First-principles data

When Cu₆Fe₂GeS₈ in P-4m2 is calculated with r²SCAN (remark: not the ground state), the net spin moment is 0.42 Bohr magnetons per atom.
We ran MACE-MPA-0 (machine-learned potential) on Mg2CdO3 in P2/m and found that its ΔH_f is -2.18 eV atom⁻¹.
We ran LDA on Zr4N3 in R3m (+0.8% biaxial strain in the (0001) plane) and found that its average volume per atom is 13.4 Å³ per atom.
When FeCu2 in Fmmm is calculated with GGA-PBEsol (remark: not the ground state), the DOS within ~0.4 eV of E_F is 1.275 states/eV per atom, the maximum local spin moment is 2.050 Bohr magnetons, the magnetocrystalline anisotropy energy (MAE, easy axis positive) is 0.085 meV atom⁻¹, the MCA energy density (+ easy axis, − easy plane) is 1.217 MJ/m³ and the μ_orb of the most magnetic element is 0.076 Bohr magnetons.
We ran r²SCAN on MnNbZn₆ in P4/mmm and found that its average volume per atom is 14.3 Å³ per atom.
We ran TM on CoPt₇ in Fm-3m (opposite spins on successive (111) layers) (remark: doubtful) and found that its net spin moment is 0.00 Bohr magnetons per atom.
We ran GGA-PBEsol on Zn₃STe₂ in I2₁2₁2₁ and found that its DOS within ~0.4 eV of E_F is 0.052 states/eV per atom and its energy relative to the C222 ordering is 7.061 meV atom⁻¹.
We ran GGA-PBEsol on Hg₃GeO₄ in P1 and found that its median optical transition energy is 4.931 eV.
When Sr₂OTe in P4/nmm (under 4 GPa pressure) is calculated with GW (G0W0@PBEsol), the onset of the high-absorption region (α ≥ 10/μm) is 4.130 eV, the reflectivity R(λ = 589 nm) is 14.80 %, the RI at 589 nm is 2.251, the imaginary part of the refractive index at 589 nm is 0.000, the RI at 193 nm is 2.368 and the imaginary part of the refractive index at 193 nm is 1.279.
We ran HSE06@PBE on LaCN₂Cl in P2₁/m (-2.4% (001) biaxial strain) and found that its calculated band gap is 5.06 eV.
When In2AgAu3Sn3 in P3m1 is calculated with LDA (remark: doubtful), the DOS within ~0.2 eV of E_F is 0.308 states/eV per atom.
When Al3P2As in C2/c is calculated with PET-MAD-S 1.6 (machine-learned potential), the aggregate shear-wave velocity V_S is 4.114 km/s and the Debye temperature (elastic) is 529.6 K.